Calculated properties

- Si3H8* → SiH3SiHSiH3* + H* on the Ni/Si-terminated NiSi(010) surface (lattice parameters b < a < c): harmonic transition-state theory on r2SCAN+rVV10//rev-vdW-DF2 (remark: the same calculation in rev-vdW-DF2 missed its lab check on barriers; the surface itself rearranges; an adsorbate has partly split; further bonds break past the saddle) log10 of the reverse reaction rate per site in s⁻¹ at unit coverages and 300 °C 0.6
- AlH(CH3)2Cl* + NiCl* -> AlH(CH3)Cl* + Ni(CH3)Cl* on Al-terminated NiAl (100): harmonic transition-state theory on optB88-vdW//rev-vdW-DF2 (remark: the same calculation in rev-vdW-DF2 missed its lab check on barriers) log10 of the reverse reaction rate per site in s⁻¹ at unit coverages and 300 °C 4.7
- the reaction Rh(MeCp)(chd)* + O* → Rh(MeCp)* + cyclo[CH(O)CHCH2CH2CHCH]* on Rh(100), chd: 1,3-cyclohexadiene: harmonic transition-state theory on rev-vdW-DF2 (remark: this method missed its lab check on barriers; a ligand is bound by another atom than usual; an adsorbate's ring lies on the surface, and has nearly left its metal; the path may rise further; only an estimate, as no saddle converged) log10 of the reverse reaction rate per site in s⁻¹ at unit coverages and 300 °C -10.8
- reaction Ru(C2H5)(Cp)* → Ru(Cp)* + C2H5* on Ru(10-11): harmonic transition-state theory on rev-vdW-DF2 (remark: this method missed its lab check on barriers; the barrier may be too low, as DFT didn't follow the whole path; the barrier may be far too high, as the path may not begin at the reactant's lowest pose) log10 of the reverse reaction rate per site in s⁻¹ at unit coverages and 300 °C 3.9
- reaction Ru(chd)(CO)3* → Ru(cyclo[CH2CHCHCHCHCH])(CO)3* + H* on Al/Ru-terminated RuAl(110), chd: 1,3-cyclohexadiene: harmonic transition-state theory on r2SCAN+rVV10//rev-vdW-DF2 (remark: the same calculation in rev-vdW-DF2 missed its lab check on barriers; a ligand is bound by another atom than usual; the barrier may be far too high, as the path may not begin at the reactant's lowest pose; the slab's lower magnetic state isn't used) log10 of the reverse reaction rate per site in s⁻¹ at unit coverages and 300 °C -7.0
- reaction TiCpCl3* + SiH3* → TiCpCl2* + SiH3Cl* on Si-terminated C49-TiSi2(021) (axes a < c < b): harmonic transition-state theory on RPBE//rev-vdW-DF2 (remark: the surface itself rearranges; only an estimate, as no saddle converged) log10 of the reverse reaction rate per site in s⁻¹ at unit coverages and 300 °C -0.5
- Si2H6* → SiH3SiH2* + H* step on Si-terminated CoSi2(111) at a 1,4-diisopropyl-1,4-diazabutadiene (iPr-dad) precoverage of 0.7 nm⁻², 1.49 nm² cell, iPr-dad: 1,4-diisopropyl-1,4-diazabutadiene: harmonic transition-state theory on RPBE//rev-vdW-DF2 log10 of the reverse reaction rate per site in s⁻¹ at unit coverages and 300 °C 0.5, log₁₀ of the reaction probability per gas-surface collision at 300 °C, without blocking by the layer -10.1
- Si2H6* → SiH3SiH2* + H* on CsCl-type RuSi(110), Ru/Si termination, 3.1 PF3 per nm² precoverage, 0.97 nm² cell: harmonic transition-state theory on RPBE//rev-vdW-DF2 (remark: an adsorbate has partly split) log10 of the reverse reaction rate per site in s⁻¹ at unit coverages and 300 °C 5.1
- H loss from SiH4* to give SiH3* and H* on the Si-terminated (10-12) facet of TaSi2 already carrying 6.5 I adatoms per nm², 1.53 nm² cell: harmonic transition-state theory on r2SCAN+rVV10//rev-vdW-DF2 (remark: the same calculation in rev-vdW-DF2 missed its lab check on clean surfaces' barriers; the surface itself rearranges; the layer rearranges into a higher form than its reference, and a lower one may exist; an adsorbed state may be short-lived; the barrier may be far too high, as the path may not begin at the reactant's lowest pose; the search may have missed a lower arrangement of the layer; getting through the layer probably has a higher barrier) log10 of the reverse reaction rate per site in s⁻¹ at unit coverages and 300 °C 11.4
- Cl loss from SiHCl3* to give SiHCl2* and Cl* on the Si-terminated (110) facet of Mo3Si already carrying 7.4 Br adatoms per nm², 1.35 nm² cell: harmonic transition-state theory on optB88-vdW//rev-vdW-DF2 (remark: the same calculation in rev-vdW-DF2 missed its lab check on clean surfaces' barriers; an adsorbed state may be short-lived; the barrier may be too high, as the path starts above the reactants' lowest state; the layer rearranges into a higher form than its reference, and a lower one may exist; a lower path may have been missed) log10 of the reverse reaction rate per site in s⁻¹ at unit coverages and 300 °C 9.1
- reaction IrO(EtCp)* → IrO* + (EtCp)* on Ir(100): harmonic transition-state theory on RPBE//rev-vdW-DF2 log10 of the reverse reaction rate per site in s⁻¹ at unit coverages and 300 °C -3.0
- surface reaction MoF6(ads) + B(ads) → MoF5(ads) + BF(ads) on Mo(110) bearing 23.2 preadsorbed B per nm², 1.12 nm² cell: harmonic transition-state theory on rev-vdW-DF2 (remark: this method missed its lab check on clean surfaces' barriers; a ligand has nearly left the adsorbed molecule; the path's real top is probably higher; only an estimate, as no saddle converged) log10 of the reverse reaction rate per site in s⁻¹ at unit coverages and 300 °C -1.8
- the reaction SiCl* → Cl* + Si* on Si-terminated tetragonal WSi2(112) precovered with 12.1 O per nm², 1.24 nm² cell: harmonic transition-state theory on RPBE//rev-vdW-DF2 (remark: the surface itself rearranges; the layer rearranges into a higher form than its reference, and a lower one may exist; the barrier may be far too high, as the path may not begin at the reactant's lowest pose; the saddle has no imaginary mode on a rigid slab; may include a further rebuilding of the surface; the products may have a lower form, or attract) log10 of the reverse reaction rate per site in s⁻¹ at unit coverages and 300 °C 6.3
- the reaction CoCl2* → CoCl* + Cl* on Co/Si-terminated CoSi(100) precovered with 13.7 Si per nm², 1.17 nm² cell: harmonic transition-state theory on optB88-vdW//rev-vdW-DF2 (remark: the same calculation in rev-vdW-DF2 missed its lab check on clean surfaces' barriers; the surface itself rearranges; the layer rearranges into a higher form than its reference, and a lower one may exist; the saddle has no imaginary mode on a rigid slab) log10 of the reverse reaction rate per site in s⁻¹ at unit coverages and 300 °C 5.3